First-principles data

| crystal | space group | system | theory | remark | result |
|---|---|---|---|---|---|
| B3 aluminum arsenide | - | H interstitial neighboring an Al monovacancy (H_i–V_Al), most stable geometry for each charge state | DD-r²SCAN | not checked against measurements | (−/2−) double acceptor level above the valence band 1.15 eV; pressure coefficient of the (-1/-2) transition level relative to the valence band maximum -9 meV/GPa; d(EC − ET)/dp, -1/-2 level -10 meV/GPa |
| rutile germanium dioxide | - | Ni incorporated on the Ge sublattice (NiGe) | r²SCAN with HSE06 band edges | less sure for a partly filled d or f shell; the host's gap may be too narrow; this method missed its lab check | (0/−) acceptor level above the valence band 1.90 eV; (0/−) acceptor level below the conduction band 1.86 eV; (−/2−) double acceptor level above the valence band 2.78 eV; (−/2−) double acceptor level below the conduction band 0.97 eV |
| cubic strontium titanate | Pm-3m | Pt interstitial (Pt_i) | r²SCAN with HSE06 band edges + a polaron self-interaction correction | a lower state may be missing; spin-orbit coupling matters here, and is left out; less sure for a partly filled d or f shell; the host's gap is unsure | (2+/+) double donor level above the valence band 3.16 eV; (2+/+) double donor level below the conduction band 0.17 eV |
| cubic boron arsenide | F-43m | Au incorporated on the B sublattice (AuB) | HSE | spin-orbit coupling matters here, and is left out; less sure for a partly filled d or f shell | (+/0) donor level above the valence band 0.36 eV; (+/0) donor level below the conduction band 1.46 eV; (0/−) acceptor level above the valence band 0.92 eV; (0/−) acceptor level below the conduction band 0.91 eV |